Computed values

BaLu2O4 (Fd-3m) was studied in r2SCAN, where its frequency ω of the strongest infrared-active mode equals 259 cm-1, its absolute infrared intensity of the most intense band equals 3319 km/mol, its total intensity of the IR-active modes equals 5194 km/mol and its maximum polar LO phonon wavenumber equals 541 cm-1.
Within r2SCAN, the Si 2p XPS peak of thortveitite-type O₇Sc₂Si₂ (reference: silicon, in space group 227) is found to have a binding energy relative to the valence band maximum of 99.29 eV, a core-level ΔEb of 0.50 eV, an initial-state contribution to the binding energy shift of -1.67 eV and a final-state contribution to the core-level shift of 2.16 eV.
Within r2SCAN, hexagonal CoGaNd₃Se₇ (P6₃, hexagonal) is found to have a ΔEf of -1.57 eV per atom.
Zn2SiO4 (I-42d) (at 600 K) was studied in r2SCAN, where its lattice thermal conductivity equals 5.0 W/mK, its isotopically pure lattice thermal conductivity equals 5.0 W/mK, its phonon thermal conductivity for a grain size of 100 nm equals 3.5 W/mK, its thermal diffusivity of the lattice equals 1.5 mm²/s, its volumetric specific heat at constant volume equals 3.27 MJ/(m³ K) and its heat-capacity-weighted anharmonic linewidth (% of frequency) equals 3.0.
P-type carriers in monoclinic Ag₂B₂HfO₆ (C2/m, monoclinic) was studied in HSE06+SOC, where its 300 K Seebeck coefficient when doped to 1e+18 carriers per cubic centimeter equals 652 μV K⁻¹, its 300 K Seebeck coefficient when doped to 1e+19 carriers per cubic centimeter equals 454 μV K⁻¹, its 300 K Seebeck coefficient when doped to 1e+20 carriers per cubic centimeter equals 260 μV K⁻¹ and its 300 K Seebeck coefficient when doped to 1e+21 carriers per cubic centimeter equals 95 μV K⁻¹.
Within r2SCAN, layered perovskite KLaO₄Ti (at 300 K) is found to have a κL ∥ a (within one 100 nm grain) of 3.8 W/mK, an intragrain lattice thermal conductivity along b for a grain size of 100 nm of 3.8 W/mK and a c-axis lattice thermal conductivity of a single 100 nm grain of 1.0 W/mK.
Within HSE06+SOC, holes in BaCl2·H2O (Pnma) is found to have a maximum PF/τ at 300 K of 5.2 ×10¹⁰ W/(m K² s), a maximum PF/τ at 600 K of 10 ×10¹⁰ W/(m K² s) and a maximum PF/τ at 900 K of 13 ×10¹⁰ W/(m K² s).
Within r2SCAN+SOC, p-type carriers in trigonal AgBaF₆Rh (P312, trigonal) (remark: The holes are so heavy that they may hop rather than move in bands, which the calculation assumes) is found to have a maximum PF/τ at 300 K of 1.8 ×10¹⁰ W/(m K² s), a maximum PF/τ at 600 K of 1.4 ×10¹⁰ W/(m K² s) and a maximum PF/τ at 900 K of 1.4 ×10¹⁰ W/(m K² s).
Within r2SCAN and r2SCAN+rVV10, rhombohedral PdPt₃S₈ (R-3m, rhombohedral) is found to have a maximum polar LO phonon wavenumber of 333 cm-1.
monoclinic Cs₄IrO₄ (C2/m, monoclinic) was studied in r2SCAN, where its average phonon frequency of the Cs atoms equals 68 cm-1, its average phonon frequency of the Ir atoms equals 142 cm-1 and its average phonon frequency of the O atoms equals 345 cm-1.
Within r2SCAN, tetragonal ordered Hf₀.₅Zr₀.₅O₂ (I4₁md, tetragonal) (remark: signs depend on the cell's orientation) is found to have an electro-optic coefficient r13 of -0.03 pm/V, an electro-optic coefficient r51 of -0.01 pm/V and an electro-optic coefficient r33 of 0.00 pm/V.
Within HSE06+SOC, holes in RhNb3(PO4)6 (R3) (remark: The holes are so heavy that they may hop rather than move in bands, which the calculation assumes) is found to have a 300 K Seebeck coefficient when doped to 1e+18 carriers per cubic centimeter of 725 μV K⁻¹, a 300 K Seebeck coefficient when doped to 1e+19 carriers per cubic centimeter of 527 μV K⁻¹, a 300 K Seebeck coefficient when doped to 1e+20 carriers per cubic centimeter of 326 μV K⁻¹ and a 300 K Seebeck coefficient when doped to 1e+21 carriers per cubic centimeter of 108 μV K⁻¹.